Calculated properties

Co2Si in P63/mmc, at 3 GPa; LAK; density of states within about 0.2 eV of the Fermi energy 0.702 states/eV per atom
ordered In0.5Ga0.5P in P3m1, +1% uniaxial strain along [0001]; CHGNet 0.3.0 (machine-learned potential); strain energy per atom 0.327 meV atom⁻¹; longitudinal stress in uniaxial tension (+) or compression (−) 0.486 GPa
NbScH2 in Pmmm, +1.2% biaxial strain in the (100) plane; DFT-PBE; volume 12 Å^3/atom
ordered PtGe0.5Si0.5 in Pmc2_1, +1.5% uniaxial strain along [010], other dimensions held; LAK; calculated energy gap 0.0 eV
wurtzite AlN, -1% uniaxial strain along [0001]; GLLB-SC; electron band mass 0.32 m_0
AlCu7 in R-3m; PET-MAD-S 1.6 (machine-learned potential); volume 12 Å^3/atom
Mg2ZnO3 in P-3m1, +1.2% biaxial strain in the (0001) plane; PBE0@PBE; calculated energy gap 5.5 eV
TaSe2, sheet, +2.4% biaxial strain in its plane; PET-OMAD-S (machine-learned potential); strain energy per atom 13.20 meV atom⁻¹; mean in-plane 2D stress (positive = tensile) 2.527 N/m
InKBr2 in P-3m1; DFT-PBEsol; minimum optical phonon frequency ω_min at the Γ point (imaginary modes negative) 38.84 1/cm
VTi2WSe8 in Cmm2; WC; net magnetization 0.1 μB/atom
W3ZrC2 in P6_3/mmc; DFT-PBE (remark: doubtful: it includes the strain energy of another functional's geometry); formation energy 0.1 eV per atom
ordered AlP0.25As0.5Sb0.25 in Pmm2, +1% uniaxial strain along [001], other dimensions held; PW91; calculated lowest direct bandgap 0.985 eV
TiGeSi in Fdd2; DFT-PBEsol; volume 15 Å^3/atom
PtNbTe4 in P2/m, at 1.5 GPa; r2SCAN+D3(BJ); volume 26 Å^3/atom
SnP in F-43m; DFT-PBEsol; formation energy 0.2 eV per atom
ordered Sn0.25Si0.75 in P3m1; DFT-PBEsol; minimum optical phonon frequency ω_min at the Γ point (imaginary modes negative) 64.82 1/cm